crystal & space group & case & functional & remark & result \\
\hline
MgO & - & interstitial aluminum & r²SCAN with HSE06 band edges & further charges may be stable & zero-phonon line energy E_ZPL for capture of a hole by the defect with charge +2 4.44 eV; lattice reorganization energy λ (h⁺ capture, initial q = +2) 2.46 eV; average phonon energy ⟨ħω⟩ for hole trapping at a defect of charge +2 48 meV; lower limit of the Huang-Rhys parameter for hole capture at q = +2 51.4; classical barrier ΔEb for non-radiative hole capture in the +2 charge state 0.40 eV; peak photon energy emitted if hole capture by the +2 charge state is radiative 1.98 eV \\
MgSrF4 & Cmc2_1 & fluorine vacancy defect, Wyckoff site 4a, x = 0, y = 0.47, z = 0.39 & r²SCAN with HSE06 band edges & - & zero-phonon line energy E_ZPL for capture of a hole by the defect with charge 0 7.68 eV; lattice reorganization energy λ (h⁺ capture, initial q = 0) 2.48 eV; average phonon energy ⟨ħω⟩ for hole trapping at a defect of charge 0 39 meV; lower limit of the Huang-Rhys parameter for hole capture at q = 0 63.9; classical barrier ΔEb for non-radiative hole capture in the 0 charge state 2.71 eV; peak photon energy emitted if hole capture by the 0 charge state is radiative 5.19 eV \\
CuKS & Pnma & magnesium atom occupying a copper lattice site & r²SCAN+rVV10 with HSE06 band edges & - & zero-phonon line energy E_ZPL for capture of a hole by the defect with charge 0 1.89 eV; lattice reorganization energy λ (h⁺ capture, initial q = 0) 0.59 eV; average phonon energy ⟨ħω⟩ for hole trapping at a defect of charge 0 26 meV; lower limit of the Huang-Rhys parameter for hole capture at q = 0 23.0; classical barrier ΔEb for non-radiative hole capture in the 0 charge state 0.72 eV; peak photon energy emitted if hole capture by the 0 charge state is radiative 1.30 eV \\
GeSeS & P2_1/c & fluorine atom occupying a selenium lattice site & r²SCAN+rVV10 with HSE06 band edges & - & zero-phonon line energy E_ZPL for capture of a hole by the defect with charge -1 1.36 eV; lattice reorganization energy λ (h⁺ capture, initial q = -1) 0.52 eV; average phonon energy ⟨ħω⟩ for hole trapping at a defect of charge -1 23 meV; lower limit of the Huang-Rhys parameter for hole capture at q = -1 22.9; classical barrier ΔEb for non-radiative hole capture in the -1 charge state 0.33 eV; peak photon energy emitted if hole capture by the -1 charge state is radiative 0.84 eV \\
V3IrO9 & C2/c & tungsten atom occupying a vanadium lattice site, 8f site at (0.12, 0.1, 0.18) & r²SCAN with HSE06 band edges & further charges may be stable & zero-phonon line energy E_ZPL for capture of a hole by the defect with charge 0 1.27 eV; lattice reorganization energy λ (h⁺ capture, initial q = 0) 0.22 eV; average phonon energy ⟨ħω⟩ for hole trapping at a defect of charge 0 80 meV; lower limit of the Huang-Rhys parameter for hole capture at q = 0 2.8; classical barrier ΔEb for non-radiative hole capture in the 0 charge state 1.24 eV; peak photon energy emitted if hole capture by the 0 charge state is radiative 1.05 eV \\
15R-ZnS & R3m & interstitial hydrogen & r²SCAN with HSE06 band edges & - & zero-phonon line energy E_ZPL for capture of a hole by the defect with charge -1 1.72 eV; lattice reorganization energy λ (h⁺ capture, initial q = -1) 0.72 eV; average phonon energy ⟨ħω⟩ for hole trapping at a defect of charge -1 20 meV; lower limit of the Huang-Rhys parameter for hole capture at q = -1 36.3; classical barrier ΔEb for non-radiative hole capture in the -1 charge state 0.35 eV; peak photon energy emitted if hole capture by the -1 charge state is radiative 1.00 eV \\
VNbCu6Te8 & P-42m & fluorine atom occupying a tellurium lattice site, 4n position, fractional coordinates 0.25, 0.25, 0.37 & r²SCAN+rVV10 with HSE06 band edges & - & no-phonon line energy for electron trapping by the defect in charge state +1 0.95 eV; structural relaxation energy after a defect of charge +1 captures an electron 0.09 eV; average phonon energy ⟨ħω⟩ for electron trapping at a defect of charge +1 32 meV; HR factor S, lower limit (e⁻ capture, charge state +1) 2.8; classical nonradiative multiphonon (NMP) barrier for electron capture in charge state +1 2.03 eV; luminescence band maximum for radiative capture of an electron by the defect with charge +1 0.86 eV \\
Sr6YRh(BO3)6 & R-3 & Rh vacancy & r²SCAN with HSE06 band edges & further charges may be stable & no-phonon line energy for electron trapping by the defect in charge state -2 2.97 eV; structural relaxation energy after a defect of charge -2 captures an electron 1.46 eV; average phonon energy ⟨ħω⟩ for electron trapping at a defect of charge -2 80 meV; HR factor S, lower limit (e⁻ capture, charge state -2) 18.3; classical nonradiative multiphonon (NMP) barrier for electron capture in charge state -2 0.39 eV; luminescence band maximum for radiative capture of an electron by the defect with charge -2 1.51 eV \\